* amorphous multicomponent oxide with In, Ga and Zn cations in a mole ratio of 3:1:2, Zn atom (bonded to 3 O; to 4 O without the defect; 1.66 Å from the defect) at an O vacancy (charge 0; the missing O was bonded to 1 In and 2 Zn; nearest metals Zn at 1.7 Å, Zn at 1.8 Å, In at 1.8 Å, In at 3.2 Å and Ga at 3.5 Å): LAK on r2SCAN geometries (remark: such values missed their lab check; a learned potential made the glass) nuclear quadrupole coupling constant C_Q of ⁶⁷Zn -12.7 MHz
* amorphous multicomponent oxide with In, Ga and Zn cations in a mole ratio of 5:1:6, Zn atom (bonded to 4 O; 2.90 Å from the defect) (the lower in coupling of 2 such) at interstitial H (charge -1; as H on metal; nearest metals Zn at 1.7 Å, Zn at 1.8 Å, Zn at 2.9 Å, Zn at 2.9 Å and In at 3.1 Å): r²SCAN (remark: such values missed their lab check; a learned potential made the glass; usually not the lowest form at this charge) nuclear quadrupole coupling constant C_Q of ⁶⁷Zn -12.2 MHz, quadrupolar asymmetry parameter ηQ 0.81
* amorphous multicomponent oxide with In, Ga and Zn cations in a mole ratio of 1:1:4, Zn atom (bonded to 4 O; 2.51 Å from the defect) at an O vacancy with one H 4.2 Å away (charge -1; as H on metal; the missing O was bonded to 4 Zn; the metals nearest to the vacant site are Zn at 1.5 Å, Zn at 1.7 Å, In at 2.1 Å, Zn at 2.7 Å and Zn at 3.3 Å): LAK on r2SCAN geometries (remark: such values missed their lab check; a learned potential made the glass; it may ionize in a larger cell; metals trap two of the electrons, and in HSE06 such forms are almost never as stable as charge +1) nuclear quadrupole coupling constant C_Q of ⁶⁷Zn 22.4 MHz
* amorphous In-Zn oxide (In:Zn = 2:1), Zn atom (bonded to 4 O; 3.58 Å from the defect) at interstitial H (charge -1; as H on metal; nearest metals In at 1.8 Å, In at 2.0 Å, Zn at 2.9 Å, Zn at 3.1 Å and In at 3.4 Å): r²SCAN (remark: such values missed their lab check; a learned potential made the glass; usually not the lowest form at this charge) nuclear quadrupole coupling constant C_Q of ⁶⁷Zn 20.5 MHz, quadrupolar asymmetry parameter ηQ 0.26